Calculated properties

At the revPBE level, Fe (space group Fm-3m, #225) (remark: doubtful) shows a near-Fermi-level density of states (DOS, window half-width ≈ 0.4 eV) of 1.623 states/eV per atom.
According to DFT (LDA), Cd2Zn2TeSe3 (space group R3m, #160) has a volume per atom of 25.7 Å³/atom.
According to PBE+D3, Ba3Sr2Al9 (space group R3m, #160) (remark: doubtful: it includes the strain energy of another functional's geometry) has a formation energy from the elements of -0.26 eV/atom.
According to vdW-DF-cx, a neutral Ni-on-Ru antisite in RuNi (space group R-3m) (32-atom cell, Ru-rich) (remark: doubtful: it includes the strain energy of another functional's geometry) has a formation energy of -0.64 eV.